Simulation summary

Formula, Space group, System, Theory, Remark, Result, observed
ZB InAs, -, "phosphorus dopant on an arsenic site, defect conc. 1E20/cm³, charge 0", HSE06 (partly with r2SCAN force constants) + T-matrix and Boltzmann transport, the same calculation in r2SCAN missed its lab check, κL at 200 K 39.4 W/m·K; κL at 400 K 17.8 W/m·K; κL at 600 K 10.9 W/m·K, -
"free-standing α-Al2O3(0001) slab (corundum, R-3c) with 8 cation layers", -, "indexed with a = 4.8 Å, b = 4.8 Å, c = 13.0 Å, coverage of 2 H2O per 20 Å² on each surface", r2SCAN+rVV10, not checked against measurements, "cation interlayer distance d_1,2, counted from the surface and averaged over the two sides of the slab 1.968 Å; cation interlayer distance d_2,3, counted from the surface and averaged over the two sides of the slab 2.214 Å; cation interlayer distance d_3,4, counted from the surface and averaged over the two sides of the slab 2.160 Å; cation interlayer distance d_4,5, counted from the surface and averaged over the two sides of the slab 2.157 Å", -
wurtzite AlN with Li on 4.17% of the cation sites and V on 4.17% of the cation sites, -, "stress-free, one quasi-random Al44Li2V2N48 cell", r2SCAN+rVV10, -, effective coordination of Al atoms 3.9; mean bond length at Al sites 1.886 Å; effective coordination of Li atoms 3.9; mean bond length at Li sites 2.030 Å; effective coordination of V atoms 3.9; mean bond length at V sites 1.821 Å, -
Cl on O's site in amorphous In-Zn oxide (In:Zn = 2:1), -, "charge -1, as a chloride ion, with two electrons trapped near it, with Cl bonded to In at 2.71 Å, Zn at 2.73 Å, In at 2.80 Å", r2SCAN meta-GGA, "a learned potential made the glass; the ion has left its site, so it's more like an interstitial near a neutral vacancy; in a larger cell the conduction band may take its electrons", highest harmonic LVM wavenumber of the defect in a rigid host 209 cm^-1; atoms-in-molecules (AIM) charge on that chlorine atom -0.71 e, -
Pt2Si, "I4/mmm, tetragonal", "(211) facet, outer planes as cut: Pt/Pt/Si/Pt at depths of 0.0/0.8/1.3/1.7 Å, axes: 4.0 × 4.0 × 6.0 Å", optB88-vdW//rev-vdW-DF2, not checked against measurements, vacuum work function 5.54 eV, Pt2Si (I4/mmm): work function = 5.6 eV (approximate mid-value of reported values)
Ni, "Fm-3m, cubic", "chlorine hopping between interstitial positions, ferromagnetic state, at 1 bar HCl and 1 bar H2, dilute-solution approximation, ignoring compound formation", r2SCAN + harmonic transition-state theory on rescaled RPBE geometries and vibrations, not checked against measurements; this functional tends to overestimate metals' moments, log₁₀ of the permeability Φ (atoms m⁻¹ s⁻¹) at 100 °C -68.9; log₁₀ of the permeability Φ (atoms m⁻¹ s⁻¹) at 400 °C -30.5; log₁₀ of the permeability Φ (atoms m⁻¹ s⁻¹) at 800 °C -12.6, -
the gas-phase dissociative electron attachment e⁻ + BMeBr2 → BMeBr⁻ + Br, -, -, PBE0-D3(BJ)//ωB97X-D3(BJ), not checked against measurements, thermochemical threshold Eth(0 K) 3.73 eV, -
Si32P4O74 supercell representing PSG with Si/P = 8, -, "one N2 molecule, lowest-energy solute site in one amorphous cell, centred 2.99 Å from the nearest atom of the solute-free host, minimum solute–host separation r(N–O) = 2.92 Å", r2SCAN+rVV10, not checked against measurements; the glass is a bond-switching model, "ΔE_sol (free gas → dissolved state, negative if exothermic) -0.21 eV; zero-point energy (ZPE) contribution to the energy of solution 0.02 eV", -
monoclinic Ga2O3, -, "complex formed by a nitrogen dopant on an oxygen site and a nitrogen dopant on an oxygen site, charge -1, spin 1/2, on the O site with 3 Ga at a mean 1.87 Å and the O site with 3 Ga at a mean 1.87 Å, about C2h symmetry, nucleus: O with 3 Ga at 1.83 to 1.97 Å, 2.95 Å from the atom with the most spin, mean of 4 alike", r2SCAN on HSE06 geometries, this charge is never the stable one, ¹⁷O CQ 4.93 MHz; atomic spin population (Voronoi partitioning) 0.005 electrons, -
clean TiN(100) surface, -, "bis(tert-butylimido)bis(dimethylamido)molybdenum adsorbed on a full inhibitor layer of ethanol (bound by EtOH → C2H5O* + ½ H2; 6.7 per nm²), 1.78 nm² surface unit cell", r2SCAN+rVV10, not checked against measurements, "molecular adsorption energy, E(surface + molecule) − E(surface) − E(molecule) -0.65 eV", -
transfer of HN(CH3)2 from adsorbed Ta(HN(CH3)2)(NH2) onto the N-terminated ε-TaN(10-11) surface to leave adsorbed Ta(NH2), -, -, harmonic transition-state theory on r2SCAN+rVV10//rev-vdW-DF2, "the same calculation in rev-vdW-DF2 missed its lab check on barriers; the barrier may be too low, as DFT didn't follow the whole path", "log10 of the forward rate constant in s⁻¹ at 200 °C 0.4; log10 of the forward rate constant in s⁻¹ at 300 °C 2.6; log10 of the forward rate constant in s⁻¹ at 400 °C 4.1; log10 of the site-normalized backward rate constant in s⁻¹ at unit coverages, 300 °C 1.0", -
amorphous In-Ga-Zn oxide (In:Ga:Zn = 1:1:2), -, "Ga atom (bonded to 4 O; 3.72 Å from the defect) at an O vacancy holding one H (charge -1; as H on metal; the missing O was bonded to 1 In, 1 Ga and 2 Zn; nearest metals Zn at 1.9 Å, Zn at 1.9 Å, In at 2.5 Å, Ga at 2.9 Å and In at 3.4 Å)", r2SCAN meta-GGA, "such values missed their lab check; a learned potential made the glass; it may ionize in a larger cell; metals trap two of the electrons, and in HSE06 such forms are almost never as stable as charge +1; includes a lasting rearrangement of the glass", C_Q(⁷¹Ga) -16.6 MHz; electric field gradient asymmetry parameter 0.67, -
wurtzite BeO, -, silicon dopant on a beryllium site, r2SCAN with HSE06 band edges, such peaks were too low in GaN, emission peak energy for radiative hole capture in charge state 0 4.32 eV, -
elementary step AlH(CH3)2F* → AlH(CH3)F* + CH3* on Al-terminated γ-phase TiAl(110), -, -, r2SCAN+rVV10//rev-vdW-DF2, this method puts whole depositions too far uphill; the slab's lower magnetic state isn't used, reaction energy at infinite separation of the adsorbed species -0.06 eV, -
Al(CH3)2Cl2(ads) → Al(CH3)2Cl(ads) + Cl(ads) on CoAl(110) with mixed Al/Co termination, -, -, rev-vdW-DF2, -, aluminum-chlorine distance in the activated complex (bond being broken) 3.65 Å; modulus of the imaginary harmonic frequency of the transition structure on a rigid slab 40 cm^-1; net charge on the adsorbate at the saddle point (Bader partitioning) -0.75 e; ZPE difference between transition state and initial state -0.01 eV, -
gas-phase oxidative addition Ir(acac)(cod) + NH3 → IrH(acac)(NH2)(cod), -, "acac: acetylacetonate, cod: 1,5-cyclooctadiene", ωB97X-D3(BJ), "a species has a lower, rearranged form", N–H distance in the product (broken bond) 2.47 Å; MBO of the broken N–H bond in the product 0.00; length of the newly formed Ir–N bond in the product 2.02 Å; Mayer bond index for the Ir-N bond formed in the product 0.94; length of the newly formed Ir–H bond in the product 1.56 Å; Mayer bond index for the Ir-H bond formed in the product 0.88, -